First-principles data

Sr2IrZn6 [P-3m1, trigonal]
functional: r²SCAN
field gradient Vzz (Ir): -1.49 ×10²¹ V/m²
field gradient's asymmetry (Ir): 0.00

CaAl2Te4 [P4/nbm, tetragonal], aluminum-site manganese (MnAl), site 2c at 0.75 0.25 0, in the growth that favours it most
functional: r2SCAN+rVV10 with HSE06 band edges
formation energy with Fermi level in mid gap: 0.56 eV

tetragonal SrTiO3 [I4/mcm, tetragonal], oxygen-site chlorine (ClO), site 4a at 0 0 0.25, in the growth that favours it most
functional: r2SCAN with HSE06 band edges
remark: further charges may be stable; By its imaginary polar vibration the perfect crystal would distort at 0 K, and these numbers are for the undistorted form
formation energy with Fermi level at valence band top (charge +1): -0.89 eV

Sc3Ir2Sn3 [P-62m, hexagonal], 193Ir Mössbauer parameters
functional: r²SCAN
quadrupole splitting (Ir): 2.60 mm/s
field gradient Vzz (Ir): 16.9 ×10²¹ V/m²
field gradient's asymmetry (Ir): 0.00

TiCoSi [P-62m, hexagonal]
functional: r2SCAN with spin–orbit coupling
orbital moments (spins along c, Co): 0.035 μB
orbital moments (spins along a, Co): 0.039 μB

P-4m2 AlInP2(001) [zincblende (100)] on F-43m ZnSe(100), fit 2
functional: HSE06
remark: not checked against measurements
valence offset (film less substrate): -0.03 eV

Cu3Au [P63/mmc]
functional: r²SCAN
field gradient Vzz (Au): 3.79 ×10²¹ V/m²
field gradient's asymmetry (Au): 0.00

Ca4Mg3Au [P4/mmm, tetragonal]
functional: r²SCAN
field gradient Vzz (Au): -4.79 ×10²¹ V/m²
field gradient's asymmetry (Au): 0.00
quadrupole coupling size (Au): 63.4 MHz
highest NQR line (Au): 31.7 MHz